Simulation summary

formula & space group & method & Mn orbital moment for magnetization along the b axis [μ_B] & orbital moment per Mn atom (M ∥ c) [μ_B] \\
\hline
orthorhombic yttrium manganese carbide (YMn₂C₂) & #70 & r2SCAN+SOC & 0.004 & 0.006 \\